Calculated properties

With r²SCAN, we obtain for CoFe₃Ge₄ in R3 a total magnetic moment per atom of 0.00 μB/atom.
Calculations on Bi₄O₅Se in C2/c with r²SCAN+rVV10 yield a total magnetic moment per atom of 0.00 μB/atom.
With r²SCAN+U, we obtain for F₄LiMo in Cmmm (remark: the magnetic order is undecided) a total magnetic moment per atom of 0.50 μB/atom.
With r²SCAN+U, we obtain for Ac₂FeNiO₆ in I4/m a total magnetic moment per atom of 0.60 μB/atom.
Calculations on OsSiU in Pnma with r²SCAN yield a total magnetic moment per atom of 0.00 μB/atom.
Calculations on Ca₂Fe₂O₅ in Ima2 with GGA-PBE yield a total magnetic moment per atom of 0.00 μB/atom.
With r²SCAN, we obtain for KTl in R3m a total magnetic moment per atom of 0.07 μB/atom.
Calculations on Na2TaWO6 in I4/mmm with r²SCAN yield a total magnetic moment per atom of 0.00 μB/atom.